DFT results

We ran GGA-PBE on a (010)-oriented surface of AlTaO4 [Pbcn] (16.9 Å film) (remark: doubtful: it includes the strain energy of another functional's geometry) and found that its surface energy per unit area is 1.20 J/m².
We ran GGA-PBEsol on the (11-20) surface of HfTiN2 [P-6m2] (6.1 Å film) and found that its surface energy per unit area is 2.89 J/m².
We ran MACE-MPA-0 (machine-learned potential) on a (11-20)-oriented surface of TaVN2 [P-6m2] (4.3 Å film) and found that its surface energy per unit area is 2.04 J/m².
When the (11-20) surface of AlBNSb [R3m] (5.1 Å film) is calculated with GGA-PBEsol, the surface energy per unit area is 0.72 J/m².
We ran PET-MAD-S 1.6 (machine-learned potential) on a (001)-oriented surface of ordered Zr0.2Ti0.8N [Immm] (22.9 Å film) and found that its surface energy per unit area is 3.00 J/m².
When the (0001) surface of RuCo2 [P-3m1] (18.7 Å film) is calculated with LDA (remark: doubtful: it includes the strain energy of another functional's geometry), the surface energy per unit area is 2.88 J/m².
When a (11-20)-oriented surface of ordered Sc0.5Al0.5N [R-3m] (9.1 Å film) is calculated with GGA-PBEsol, the surface energy per unit area is 2.81 J/m².
We ran SevenNet-l3i5 (machine-learned potential) on a (010)-oriented surface of ordered GaAs0.75Sb0.25 [Cm] (8.2 Å film) and found that its surface energy per unit area is 0.45 J/m².